Calculated properties

Hg₅SSe₄ in #139 was studied in DFT-PBEsol (remark: without LO-TO splitting), where its highest phonon wavenumber at q = 0 (without LO–TO splitting) equals 197 cm^-1.
AsGaIn₃P₃ in #8 (lattice parameters set to In₃GaP₃Sb values) was studied in DFT-PBEsol (remark: without LO-TO splitting), where its highest phonon wavenumber at q = 0 (without LO–TO splitting) equals 319 cm^-1.